DFT results

SrPtAl4Si2 (strontium platinum aluminum silicide) (space group No. 123) was studied in DFT (PBEsol), where its ρ_calc equals 5.04 g/cm^3 and its N(E_F) equals 0.25 per eV per atom.
LaMgAg2 (space group Fm-3m) was studied in DFT (r2SCAN), where its ρ_calc equals 6.65 g/cm^3, its energy above the convex hull of competing phases equals 24 meV per atom, its cohesive energy (E_coh) equals 3.10 eV per atom and its N(E_F) equals 1.10 per eV per atom.